compound  system  functional  remark  net Rh growth per cycle (200 °C) [atoms/nm²]
Rh deposition on an Rh(111) substrate by thermal ALD with sequential exposures to RhF6 and then H2  doses: 10 Pa for 2 s then 100 Pa for 10 s, with 5 s purges  a mean-field microkinetic model on rev-vdW-DF2 (worse than guessing on published processes)  this model missed its lab check; saturation is unsure, as dense layers rebuild the surface; no growth of Rh; that may be false, as this functional puts deposition too far uphill; a gap in growth may be false, as a full layer can jam in the model  0.060